## Pa₃UN₆ (space group #10)
GGA-PBE results
formation energy: -1.56 eV/atom

## CaCu₄Sn (space group #216)
r²SCAN results
mass density: 7.39 g/cm³
energy above the convex hull of competing phases: 46 meV atom⁻¹
E_coh per atom: 3.69 eV/atom
N(EF): 0.03 per eV per atom